{"formula": "InN(0001)A [P63mc] with a BaS3(100) [P-421m] overlayer", "xc": "r2SCAN+rVV10 with HSE06 band edges", "valence band lineup (film measured from the substrate) [eV]": -0.23, "conduction band lineup (film measured from the substrate) [eV]": 1.54}
{"formula": "MgO(100) [Fm-3m] with a Bi2Te3(0001) [R-3m] overlayer", "xc": "r2SCAN+rVV10 with HSE06 band edges", "valence band lineup (film measured from the substrate) [eV]": 1.15, "conduction band lineup (film measured from the substrate) [eV]": -5.46}
{"formula": "RbGeI3(100) [Pm-3m] with an InGaO3(11-20) [P63/mmc] overlayer", "xc": "r2SCAN+rVV10 with HSE06 band edges", "valence band lineup (film measured from the substrate) [eV]": -4.40, "conduction band lineup (film measured from the substrate) [eV]": -1.47}
{"formula": "CuAlS2(101) [I-42d] with a ZnGeP2(101) [I-42d] overlayer, coincidence cell 2", "xc": "HSE", "remark": "this method missed its lab check", "valence band lineup (film measured from the substrate) [eV]": 0.79, "conduction band lineup (film measured from the substrate) [eV]": -0.47}
{"formula": "I41/amd ZrSiO4(110) on I-42d SiO2(101)", "xc": "r2SCAN+rVV10 with HSE06 band edges", "valence band lineup (film measured from the substrate) [eV]": 0.74, "conduction band lineup (film measured from the substrate) [eV]": -0.60}
{"formula": "C(100) [Fd-3m] with a BiGaO3(100) [Pcca] overlayer", "xc": "r2SCAN+rVV10 with HSE06 band edges", "remark": "this method missed its lab check", "valence band lineup (film measured from the substrate) [eV]": -0.89, "conduction band lineup (film measured from the substrate) [eV]": -3.33}
{"formula": "SrMg2Bi2(0001) [P-3m1] with a CaIn2P2(0001) [P63/mmc] overlayer", "xc": "r2SCAN+rVV10 with HSE06 band edges", "remark": "this method missed its lab check", "valence band lineup (film measured from the substrate) [eV]": -0.31}
{"formula": "Pbca ZnAs(010) on Pnma LaGaO3(100)", "xc": "r2SCAN+rVV10 with HSE06 band edges", "valence band lineup (film measured from the substrate) [eV]": 3.56, "conduction band lineup (film measured from the substrate) [eV]": -1.03}
{"formula": "F-43m NdPdBi(110) on C2/m BiSe2(100)", "xc": "r2SCAN+rVV10 with HSE06 band edges", "remark": "4f levels left out", "valence band lineup (film measured from the substrate) [eV]": 0.70, "conduction band lineup (film measured from the substrate) [eV]": 0.15}
{"formula": "Pbca ZnAs(001) on Fm-3m LiH(100)", "xc": "r2SCAN+rVV10 with HSE06 band edges", "valence band lineup (film measured from the substrate) [eV]": 1.92, "conduction band lineup (film measured from the substrate) [eV]": -1.13}
{"formula": "InGaZnO4(11-20) [R3m] with a SiO2(10-10) [P3221] overlayer", "xc": "r2SCAN+rVV10 with HSE06 band edges", "valence band lineup (film measured from the substrate) [eV]": -0.54, "conduction band lineup (film measured from the substrate) [eV]": 4.33}
{"formula": "ZnAl2Se4(100) [I-4] with a BaTiO3(100) [P4mm] overlayer", "xc": "r2SCAN+rVV10 with HSE06 band edges", "valence band lineup (film measured from the substrate) [eV]": 0.66, "conduction band lineup (film measured from the substrate) [eV]": 0.72}
{"formula": "C2/m BiSe2(10-1) on I4/mmm Ba2PbO4(001)", "xc": "r2SCAN+rVV10 with HSE06 band edges", "valence band lineup (film measured from the substrate) [eV]": 1.56, "conduction band lineup (film measured from the substrate) [eV]": -0.16}
{"formula": "Bi2Te3(0001) [R-3m] with a CaGa4O7(20-1) [C2/c] overlayer", "xc": "r2SCAN+rVV10 with HSE06 band edges", "valence band lineup (film measured from the substrate) [eV]": -1.18, "conduction band lineup (film measured from the substrate) [eV]": 3.22}
{"formula": "Pbca ZnAs(010) on Cc Cu2GeSe3(010)", "xc": "r2SCAN+rVV10 with HSE06 band edges", "valence band lineup (film measured from the substrate) [eV]": 0.00, "conduction band lineup (film measured from the substrate) [eV]": 0.48}
{"formula": "R-3 MgPSe3(0001) on P3121 GeO2(10-10)", "xc": "r2SCAN+rVV10 with HSE06 band edges", "valence band lineup (film measured from the substrate) [eV]": 3.03, "conduction band lineup (film measured from the substrate) [eV]": 0.60}